Simulation summary

When K6OTe2 (Fm-3m) is calculated with PBEsol, the hole effective mass (harmonic mean over directions) is 0.636 m_0, the Voigt–Reuss–Hill shear modulus is 9.00 GPa, the Young's modulus (Voigt–Reuss–Hill average) is 22.25 GPa, the elastic constant C11 is 27.50 GPa and the elastic constant C12 is 7.35 GPa.
When CaAl2P2 (R-3m) is calculated with HLE17, the hole effective mass (harmonic mean over directions) is 0.295 m_0.
When KNa2SbO4 (I-42m) is calculated with PBEsol (remark: doubtful), the hole effective mass (harmonic mean over directions) is 4.381 m_0.
When BaCaW2O8 (I-4) is calculated with mTASK (remark: doubtful), the hole effective mass (harmonic mean over directions) is 2.629 m_0.
When La2Ga2O2Se3S (Pmc21) is calculated with HSE06 (remark: doubtful), the hole effective mass (harmonic mean over directions) is 0.500 m_0.
We ran rVV10 on La4Se3OAt4 (Cm) and found that its hole effective mass (harmonic mean over directions) is 0.782 m_0.
We ran r2SCAN on GaSc2In3N6 (P3m1) (remark: doubtful) and found that its hole effective mass (harmonic mean over directions) is 0.500 m_0.
We ran r2SCAN on Sr2AlNbO6 (I4/m) (remark: doubtful) and found that its hole effective mass (harmonic mean over directions) is 1.168 m_0, its Voigt–Reuss–Hill shear modulus is 116.7 GPa, its Young's modulus (Voigt–Reuss–Hill average) is 289.2 GPa, its elastic constant C11 is 347.3 GPa and its elastic constant C12 is 89.97 GPa.
We ran r²SCAN+D3(BJ)-ATM on Ba2Sr2SSe3 (Pmmm) and found that its hole effective mass (harmonic mean over directions) is 0.528 m_0, its highest Γ-point phonon frequency of the simulation cell is 217.3 cm^-1 and its enthalpy of mixing ΔH_mix from the Pmmm end members Ba4SSe3 and Sr4SSe3 is 27.44 meV/atom.
We ran AK13 on Mg2Zn3S4Se (R3m) and found that its hole effective mass (harmonic mean over directions) is 0.584 m_0.
We ran PBEsol on Cu2ZnI4 (P-42m) and found that its hole effective mass (harmonic mean over directions) is 0.537 m_0, its Voigt–Reuss–Hill shear modulus is 13.73 GPa, its Young's modulus (Voigt–Reuss–Hill average) is 35.39 GPa, its elastic constant C11 is 39.29 GPa and its elastic constant C12 is 21.54 GPa.
When ScTaO4 (I-4m2) is calculated with r2SCAN, the hole effective mass (harmonic mean over directions) is 1.829 m_0.
When BaSrBi2O2S3 (Cm) is calculated with r2SCAN, the hole effective mass (harmonic mean over directions) is 0.663 m_0.
When CdPO2Cl (P21/m) is calculated with r2SCAN, the hole effective mass (harmonic mean over directions) is 1.291 m_0.
We ran SCAN+rVV10 on CuNbF6 (Fm-3m) (remark: doubtful) and found that its hole effective mass (harmonic mean over directions) is 2.548 m_0.
We ran LDA on CaBeSe2 (I-42d) and found that its hole effective mass (harmonic mean over directions) is 0.384 m_0.
We ran LDA on K2GeF2Cl4 (I4/mmm) (remark: doubtful) and found that its hole effective mass (harmonic mean over directions) is 1.262 m_0.
We ran r2SCAN on BeCdZn2Se4 (Cm) and found that its hole effective mass (harmonic mean over directions) is 0.351 m_0.
We ran mTASK on Ag3Al2GaSe6 (P31m) and found that its hole effective mass (harmonic mean over directions) is 0.542 m_0.
We ran r2SCAN on Cd2MgSTe2 (Cm) (remark: doubtful) and found that its hole effective mass (harmonic mean over directions) is 0.343 m_0.
When TiSiN2O (Cc) is calculated with mBJ, the hole effective mass (harmonic mean over directions) is 2.672 m_0.
When Sc2In2AlN5 (R-3m) is calculated with r2SCAN, the hole effective mass (harmonic mean over directions) is 0.648 m_0.
When Rb2Cs2ThO4 (C2/m) is calculated with AM05 (remark: doubtful), the hole effective mass (harmonic mean over directions) is 2.340 m_0.
We ran r2SCAN on La4YLiS8 (I-4) and found that its hole effective mass (harmonic mean over directions) is 0.856 m_0 and its highest Γ-point phonon frequency of the simulation cell is 299.6 cm^-1.